DFT results

## aminated monoclinic HfO2(001), with 3.8 bridging NH2 and 3.8 bridging OH per nm², then modified (NH2 replaced by Cl: 0.9 per nm²), recoil ejection of HfCl from the surface, kick along the outward normal to the group HfCl as a whole, which has 5 Hf-O bonds to the surface and whose Hf lies 2.54 Å below the highest atom, 1.06 nm² cell at 0 K, one trajectory after a recoil of 17.14 eV, the departing fragment being the kicked atoms with any ligands that hung on them, less any that have broken away
r2SCAN molecular dynamics results
remark: may be off, as the trajectory didn't conserve energy well
greatest force pulling the departing fragment back: 4.84 eV/Å
Δz of the departing fragment at the maximum restoring force: 0.79 angstrom